TiPd$_{2}$Zn (space group I4/mmm) was studied in PET-MAD-S 1.6 (machine-learned potential), where its elastic stiffness c44 equals 82.72 GPa and its Poisson's ratio (Hill) equals 0.311.
MnFeCoPt (space group P4mm) was studied in PET-OMat-S (machine-learned potential), where its elastic stiffness c44 equals 113.2 GPa and its Poisson's ratio (Hill) equals 0.329.
Within SevenNet-l3i5 (machine-learned potential), Ti$_{2}$VFe (space group P4/mmm) is found to have an elastic stiffness c44 of 35.19 GPa, a Poisson's ratio (Hill) of 0.388, an aggregate compressional wave velocity V$_{P}$ of 6.001 km s⁻¹, a transverse acoustic velocity v$_{T}$ in polycrystalline form of 2.572 km s⁻¹ and a Debye temperature from elastic wave velocities of 359.3 K.
Within GGA-PBEsol, CaPt$_{3}$Al$_{2}$ (space group P6/mmm) is found to have an elastic stiffness c44 of 70.10 GPa, a Poisson's ratio (Hill) of 0.276, an aggregate compressional wave velocity V$_{P}$ of 4.833 km s⁻¹, a transverse acoustic velocity v$_{T}$ in polycrystalline form of 2.689 km s⁻¹ and a Debye temperature from elastic wave velocities of 344.0 K.
Sr$_{4}$Pb$_{4}$S$_{4}$Te$_{3}$Se (space group R3m) was studied in MACE-MPA-0 (machine-learned potential), where its elastic stiffness c44 equals 28.12 GPa, its highest Γ-point phonon frequency of the simulation cell equals 185.4 1/cm, its ΔH$_{mix}$ relative to SrPbSSe (R3m) and SrPbSTe (R3m) equals 8.877 meV per atom, its Poisson's ratio (Hill) equals 0.254, its aggregate compressional wave velocity V$_{P}$ equals 3.368 km s⁻¹ and its transverse acoustic velocity v$_{T}$ in polycrystalline form equals 1.933 km s⁻¹.
Within MEAM (force field), PdNi$_{2}$ (space group P$\bar{3}$m1) is found to have an elastic stiffness c44 of 56.39 GPa, a Poisson's ratio (Hill) of 0.335, an aggregate compressional wave velocity V$_{P}$ of 5.308 km s⁻¹, a transverse acoustic velocity v$_{T}$ in polycrystalline form of 2.643 km s⁻¹ and a Debye temperature from elastic wave velocities of 380.9 K.
Within PET-OMat-S (machine-learned potential), Ta$_{3}$Nb$_{4}$Co$_{6}$ (space group R$\bar{3}$m) is found to have an elastic stiffness c44 of 66.34 GPa, a Poisson's ratio (Hill) of 0.309, an aggregate compressional wave velocity V$_{P}$ of 5.255 km s⁻¹, a transverse acoustic velocity v$_{T}$ in polycrystalline form of 2.760 km s⁻¹ and a Debye temperature from elastic wave velocities of 377.8 K.
Within MACE-MPA-0 (machine-learned potential), FeCo2Ni (space group P3m1) is found to have an elastic stiffness c44 of 54.83 GPa and a Poisson's ratio (Hill) of 0.326.
Within WC, Cd$_{2}$SPo (space group I$\bar{4}$2d) is found to have an elastic stiffness c44 of 18.77 GPa, a Poisson's ratio (Hill) of 0.380, an aggregate compressional wave velocity V$_{P}$ of 3.201 km s⁻¹, a transverse acoustic velocity v$_{T}$ in polycrystalline form of 1.409 km s⁻¹ and a Debye temperature from elastic wave velocities of 151.4 K.
Within GGA-PBEsol, HfAuCuZn (space group F$\bar{4}$3m) is found to have an elastic stiffness c44 of 55.02 GPa and a Poisson's ratio (Hill) of 0.419.
Within r²SCAN, TlNO$_{2}$ (space group P3$_{1}$21) is found to have an elastic stiffness c44 of 8.99 GPa, a Poisson's ratio (Hill) of 0.332, an aggregate compressional wave velocity V$_{P}$ of 2.528 km s⁻¹, a transverse acoustic velocity v$_{T}$ in polycrystalline form of 1.267 km s⁻¹ and a Debye temperature from elastic wave velocities of 166.8 K.
Within rev-vdW-DF2, SbH$_{4}$Br (space group P4/nmm) is found to have an elastic stiffness c44 of 12.35 GPa and a Poisson's ratio (Hill) of 0.281.
ZnCP$_{2}$ (space group I$\bar{4}$2d) was studied in PET-OMAD-S (machine-learned potential), where its elastic stiffness c44 equals 11.77 GPa, its highest Γ-point phonon frequency of the simulation cell equals 1352 1/cm, its Poisson's ratio (Hill) equals 0.351, its aggregate compressional wave velocity V$_{P}$ equals 4.432 km s⁻¹, its transverse acoustic velocity v$_{T}$ in polycrystalline form equals 2.123 km s⁻¹ and its Debye temperature from elastic wave velocities equals 248.6 K.
trirutile ZnTa$_{2}$O$_{6}$ was studied in MACE-MPA-0 (machine-learned potential), where its elastic stiffness c44 equals 75.52 GPa, its Poisson's ratio (Hill) equals 0.301, its aggregate compressional wave velocity V$_{P}$ equals 6.005 km s⁻¹, its transverse acoustic velocity v$_{T}$ in polycrystalline form equals 3.206 km s⁻¹ and its Debye temperature from elastic wave velocities equals 467.1 K.
Na2CaMgBr6 (space group R3) was studied in PET-MAD-S 1.6 (machine-learned potential), where its elastic stiffness c44 equals 14.35 GPa, its highest Γ-point phonon frequency of the simulation cell equals 231.1 1/cm, its Poisson's ratio (Hill) equals 0.300, its aggregate compressional wave velocity V$_{P}$ equals 3.467 km s⁻¹, its transverse acoustic velocity v$_{T}$ in polycrystalline form equals 1.855 km s⁻¹ and its Debye temperature from elastic wave velocities equals 200.6 K.
MoRu$_{5}$Co (space group P3m1) was studied in r²SCAN (remark: doubtful), where its elastic stiffness c44 equals 137.1 GPa and its Poisson's ratio (Hill) equals 0.286.